Simulation summary

zircon-type scandium orthovanadate
functional: DFT (r2SCAN)
modulus of rigidity (Hill average): 51.94 GPa
VRH Young's modulus: 140.9 GPa
stiffness matrix element C11: 279.4 GPa
stiffness matrix element C12: 83.99 GPa
stiffness matrix element C13: 110.0 GPa
stiffness matrix element C33: 316.6 GPa

Ca2BiSb in R3m, no. 160
functional: PET-OMat-S (machine-learned potential)
modulus of rigidity (Hill average): 15.49 GPa
VRH Young's modulus: 40.06 GPa
stiffness matrix element C11: 54.86 GPa
stiffness matrix element C12: 28.37 GPa
stiffness matrix element C13: 17.06 GPa
stiffness matrix element C33: 56.93 GPa

TiWNiCu in P4mm, no. 99
functional: PET-OMat-S (machine-learned potential)
modulus of rigidity (Hill average): 65.79 GPa
VRH Young's modulus: 175.7 GPa
stiffness matrix element C11: 280.5 GPa
stiffness matrix element C12: 143.2 GPa
stiffness matrix element C13: 123.9 GPa
stiffness matrix element C33: 260.2 GPa

B6AlInSb6As2 in Fmm2, no. 42
functional: MACE-MPA-0 (machine-learned potential)
modulus of rigidity (Hill average): 34.17 GPa
VRH Young's modulus: 91.60 GPa
highest Gamma-point phonon wavenumber of the calculated cell: 481.6 1/cm
alloy formation enthalpy from the Pmm2 parent compounds B3AlSb3As and B3InSb3As: 7.540 meV per atom
Poisson's ratio (Voigt–Reuss–Hill average): 0.340
estimated Vickers hardness (empirical correlation): 5.160 GPa

AlAsSiS in P3m1, no. 156
functional: PET-MAD-S 1.6+D3(BJ) (machine-learned potential)
modulus of rigidity (Hill average): 23.35 GPa
VRH Young's modulus: 58.07 GPa
stiffness matrix element C11: 129.9 GPa
stiffness matrix element C12: 32.52 GPa
stiffness matrix element C13: 14.39 GPa
stiffness matrix element C33: 33.46 GPa

Mn3Fe4 in I4mm, no. 107
functional: MEAM (force field)
modulus of rigidity (Hill average): 41.93 GPa
VRH Young's modulus: 115.4 GPa
stiffness matrix element C11: 237.2 GPa
stiffness matrix element C12: 89.96 GPa
stiffness matrix element C13: 140.4 GPa
stiffness matrix element C33: 184.1 GPa

PdPtNi3 in Pm, no. 6
functional: MACE-MPA-0 (machine-learned potential)
modulus of rigidity (Hill average): 68.47 GPa
VRH Young's modulus: 184.1 GPa
highest Gamma-point phonon wavenumber of the calculated cell: 240.3 1/cm
alloy formation enthalpy from the Pm parent compounds Pt2Ni3 and Pd2Ni3: 5.538 meV per atom
Poisson's ratio (Voigt–Reuss–Hill average): 0.344
longitudinal wave speed c_L in a polycrystal: 4.848 km/s

FeCoNi3 in R3m, no. 160
functional: PET-OMat-S (machine-learned potential)
modulus of rigidity (Hill average): 88.87 GPa
VRH Young's modulus: 227.6 GPa
stiffness matrix element C11: 316.6 GPa
stiffness matrix element C12: 122.5 GPa
stiffness matrix element C13: 79.65 GPa
stiffness matrix element C33: 359.3 GPa

Cd2Hg2STe3 in Cm, no. 8
functional: DFT-PBEsol
modulus of rigidity (Hill average): 14.08 GPa
VRH Young's modulus: 38.20 GPa
Poisson's ratio (Voigt–Reuss–Hill average): 0.357

SbAsTe3 in Pnma, no. 62
functional: PET-OMAD-S+D3(BJ) (machine-learned potential)
modulus of rigidity (Hill average): 15.03 GPa
VRH Young's modulus: 39.46 GPa
Poisson's ratio (Voigt–Reuss–Hill average): 0.313

AgTaN2 in I-42d
functional: PET-OMAD-S (machine-learned potential)
modulus of rigidity (Hill average): 24.38 GPa
VRH Young's modulus: 69.00 GPa
stiffness matrix element C11: 163.6 GPa
stiffness matrix element C12: 117.8 GPa
stiffness matrix element C13: 120.8 GPa
stiffness matrix element C33: 176.0 GPa

Ag2PbMnCl6 in R-3, no. 148
functional: DFT-PBEsol
modulus of rigidity (Hill average): 8.48 GPa
VRH Young's modulus: 23.41 GPa
stiffness matrix element C11: 50.77 GPa
stiffness matrix element C12: 29.89 GPa
stiffness matrix element C13: 25.51 GPa
stiffness matrix element C33: 37.03 GPa

ordered InP0.2As0.8 in Imm2, no. 44
functional: SevenNet-0 (machine-learned potential)
modulus of rigidity (Hill average): 18.21 GPa
VRH Young's modulus: 47.95 GPa
Poisson's ratio (Voigt–Reuss–Hill average): 0.317
estimated Vickers hardness (empirical correlation): 2.749 GPa
longitudinal wave speed c_L in a polycrystal: 3.613 km/s
transverse sound velocity v_t of the polycrystalline aggregate: 1.870 km/s

Gd7RuI12 in R-3, no. 148
functional: DFT-PBEsol
modulus of rigidity (Hill average): 10.39 GPa
VRH Young's modulus: 24.38 GPa
stiffness matrix element C11: 33.98 GPa
stiffness matrix element C12: 9.75 GPa

wolframite indium orthoniobate
functional: DFT-PBEsol
modulus of rigidity (Hill average): 64.87 GPa
VRH Young's modulus: 173.1 GPa
Poisson's ratio (Voigt–Reuss–Hill average): 0.335
longitudinal wave speed c_L in a polycrystal: 6.467 km/s
transverse sound velocity v_t of the polycrystalline aggregate: 3.225 km/s
elastic Debye temperature θ_D: 469.8 K

ordered Zr0.5Ti1.5N in Amm2, no. 38
functional: MACE-MPA-0 (machine-learned potential)
modulus of rigidity (Hill average): 92.16 GPa
VRH Young's modulus: 237.8 GPa
Poisson's ratio (Voigt–Reuss–Hill average): 0.290
longitudinal wave speed c_L in a polycrystal: 7.556 km/s
transverse sound velocity v_t of the polycrystalline aggregate: 4.108 km/s
elastic Debye temperature θ_D: 575.6 K